DFT results

At the DFT (PBE) level, V4SiSb2 (I4/mcm, No. 140) shows a calculated E_CBM − E_VBM over the mesh k-points only (may exceed the true Eg, taken as 0 if below 0.1 eV) of 0.00 eV. At the DFT (PBE) level, Ho3Co4P4 (Immm, No. 71) (remark: 4f levels left out) shows a calculated E_CBM − E_VBM over the mesh k-points only (may exceed the true Eg, taken as 0 if below 0.1 eV) of 0.00 eV. At the PBE+U level, HoMnO3 (P63cm) (remark: 4f levels left out) shows a calculated E_CBM − E_VBM over the mesh k-points only (may exceed the true Eg, taken as 0 if below 0.1 eV) of 0.00 eV. At the PBE+U level, Ruddlesden-Popper K3Ni2F7 shows a calculated E_CBM − E_VBM over the mesh k-points only (may exceed the true Eg, taken as 0 if below 0.1 eV) of 5.77 eV. At the r2SCAN meta-GGA level, CsCoAlF6 (Imma, No. 74) shows a calculated E_CBM − E_VBM over the mesh k-points only (may exceed the true Eg, taken as 0 if below 0.1 eV) of 1.68 eV. At the r2SCAN meta-GGA level, CoVP2O8 (P21/m, No. 11) shows a calculated E_CBM − E_VBM over the mesh k-points only (may exceed the true Eg, taken as 0 if below 0.1 eV) of 0.15 eV. At the DFT (PBE) level, SmNi2Si (Pnma) (remark: 4f levels left out) shows a calculated E_CBM − E_VBM over the mesh k-points only (may exceed the true Eg, taken as 0 if below 0.1 eV) of 0.00 eV. At the DFT (PBE) level, MgY4Ni (F-43m, No. 216) shows a calculated E_CBM − E_VBM over the mesh k-points only (may exceed the true Eg, taken as 0 if below 0.1 eV) of 0.00 eV. At the PBE+U level, Gd2NdRhGa10 (Pmmm, No. 47) (remark: 4f levels left out) shows a calculated E_CBM − E_VBM over the mesh k-points only (may exceed the true Eg, taken as 0 if below 0.1 eV) of 0.00 eV. According to PBE+U, Li2AgVO4 (Pmn21) has a calculated E_CBM − E_VBM over the mesh k-points only (may exceed the true Eg, taken as 0 if below 0.1 eV) of 2.39 eV. According to PBE+U, EuBF4Cl (Pmn21, No. 31) has a calculated E_CBM − E_VBM over the mesh k-points only (may exceed the true Eg, taken as 0 if below 0.1 eV) of 4.00 eV. According to r2SCAN meta-GGA, Lu3VO7 (C2221) has a calculated E_CBM − E_VBM over the mesh k-points only (may exceed the true Eg, taken as 0 if below 0.1 eV) of 1.55 eV.